Computed values

We ran HLE16 on a freestanding sheet of MgMoF6 (#12) (1 layer) and found that its net magnetic moment μ is 0.25 Bohr magnetons per atom.
When CoNi2Ga (#123) is calculated with SCAN, the net magnetic moment μ is 0.53 Bohr magnetons per atom.
When the (11-20) surface plane of Ru2CoAg (#156) (6.7 Å film) is calculated with GGA-PBEsol, the net magnetic moment μ is 0.42 Bohr magnetons per atom.
We ran GGA-PBEsol on the (010) surface plane of CrNiP (#62) (3.5 Å film) (remark: not the ground state) and found that its net magnetic moment μ is 1.00 Bohr magnetons per atom.
We ran HSE03 on the (101) surface plane of ThCr2Si2-type RbCo2Se2 (#139) (11.0 Å film) and found that its net magnetic moment μ is 1.00 Bohr magnetons per atom.
We ran LDA+U on the (100) surface plane of TiVO4 (#109) (9.7 Å film) and found that its net magnetic moment μ is 0.17 Bohr magnetons per atom.
When the (010) surface plane of Na2AuCoO4 (#38) (5.4 Å film) is calculated with r²SCAN (remark: not the ground state), the net magnetic moment μ is 0.25 Bohr magnetons per atom.
When rhombohedral perovskite LaNiO3 is calculated with AM05, the net magnetic moment μ is 0.00 Bohr magnetons per atom.
We ran HSE on Ni5Ge (#12) and found that its net magnetic moment μ is 0.53 Bohr magnetons per atom.
We ran optB86b-vdW on CuNiCo6Al4 (#139) and found that its net magnetic moment μ is 0.24 Bohr magnetons per atom.
We ran r²SCAN on a (0001) film of Sc4Pd2Ag (about 15 Å thick (on the ordered crystal's own axes), with Er for the outermost Sc) and found that its net magnetic moment μ is 0.40 Bohr magnetons per atom.
We ran r²SCAN on the (100) surface of Co2PdSi2 (P4/mbm) (6.6 Å film) and found that its net magnetic moment μ is 0.25 Bohr magnetons per atom.
When inverse trirutile WV2O6 is calculated with HSE12s, the net magnetic moment μ is 0.44 Bohr magnetons per atom.
When the (110) surface plane of TaMnCo2 (#225) (6.2 Å film) is calculated with vdW-DF-C09, the net magnetic moment μ is 1.08 Bohr magnetons per atom.
We ran HSE on CsCrTe2 (C2/m) and found that its net magnetic moment μ is 0.75 Bohr magnetons per atom.
When Ru2Co3Ni9Zn2 (#42) is calculated with r²SCAN, the net magnetic moment μ is 0.77 Bohr magnetons per atom.
We ran GGA-PBEsol on the (111) surface of L12 PtNi3 (Pm-3m) (8.3 Å film) (remark: doubtful) and found that its net magnetic moment μ is 0.61 Bohr magnetons per atom.
We ran HSE on the (110) surface plane of SrFeO2Cl (#12) (10.8 Å film) (remark: not the ground state) and found that its net magnetic moment μ is 1.00 Bohr magnetons per atom.
We ran GGA-PBEsol on the (100) surface plane of Ti4NiGe3 (#140) (9.7 Å film) and found that its net magnetic moment μ is 0.00 Bohr magnetons per atom.
We ran GGA-PBEsol on the (010) surface plane of MnFe2Ni3 (#38) (5.2 Å film) and found that its net magnetic moment μ is 1.89 Bohr magnetons per atom.
We ran vdW-DF2 on europium hydride chloride (#129) and found that its net magnetic moment μ is 2.33 Bohr magnetons per atom.
We ran LDA on a (001)-oriented film of ferrous fluoride (about 10 Å thick) (remark: not the ground state) and found that its net magnetic moment μ is 1.33 Bohr magnetons per atom.
We ran HSEsol on VAu3 (Pm-3m) and found that its net magnetic moment μ is 0.82 Bohr magnetons per atom.
When FeCuO3 (#148) is calculated with HSE (remark: not the ground state), the net magnetic moment μ is 0.60 Bohr magnetons per atom.
When VRu4Ge3 (#139) is calculated with r2SCAN+D3(BJ)-ATM, the net magnetic moment μ is 0.12 Bohr magnetons per atom.
When a (100)-oriented film of Nb3W4Mo4 (about 14 Å thick (on the ordered crystal's own axes), with Co for the outermost W) is calculated with HSE (remark: doubtful), the net magnetic moment μ is 0.32 Bohr magnetons per atom.
When the (001) surface plane of WTi3O8 (#71) (10.0 Å film) is calculated with r²SCAN, the net magnetic moment μ is 0.11 Bohr magnetons per atom.
We ran r²SCAN on melilite-type Be2Pr2GeO7 (remark: not the ground state) and found that its net magnetic moment μ is 0.33 Bohr magnetons per atom.
When the (11-20) surface plane of rhombohedral lanthanum cobalt manganite (5.5 Å film) is calculated with r²SCAN, the net magnetic moment μ is 0.60 Bohr magnetons per atom.
We ran HSE on the (101) surface plane of BaFe2Si2 (#139) (11.4 Å film) and found that its net magnetic moment μ is 0.91 Bohr magnetons per atom.
When the (110) surface of CrMnRuSb (F-43m) (4.3 Å film) is calculated with HSE, the net magnetic moment μ is 2.03 Bohr magnetons per atom.
When a freestanding sheet of Ca2FeO3Br (#129) (2 layers) is calculated with BEEF-vdW (remark: not the ground state), the net magnetic moment μ is 0.62 Bohr magnetons per atom.